| formula | symmetry | method | result | experimental value |
|---|---|---|---|---|
| K2TlAc3Se6 | C2/m | G0W0@r²SCAN, before the exciton | calculated G₀W₀ quasiparticle gap (excitonic effects neglected) 3.53 eV | - |
| Li5Sn | Cmcm | PBE | net magnetization 0.0 μ_B/atom | - |
| NaSbSe$_{2}$ | C2/c | r²SCAN+rVV10 | crystal density 4.75 g/cm^3; E$_{coh}$ per atom 3.08 eV per atom | NaSbSe2 (β, NaCl type, high-temperature modification, Fm-3m): density 4.73 g/cm³ (X-ray density) |
| Pd$_{7}$Se$_{2}$ | P2$_{1}$/c | r²SCAN | ΔH$_{f}$ -0.2 eV per atom | - |